r²SCAN gives an additional Ar atom in a-TiSi (in one cell, at the highest saddle of the easiest endless path, with nearby atoms Ti 2.31, Ti 2.33, Ti 2.38, Ti 2.52, Ti 2.92 Å away) (remark: a learned potential made the glass; no mode is imaginary here, as the unstable one also moves the host) a frequency of the lowest of three localized Ar vibrations with the host held fixed of 141 1/cm, a rigid-host ν_vib(Ar) for the middle of the three modes of 294 1/cm and a highest of the three Ar vibrational frequencies with host atoms fixed of 322 1/cm.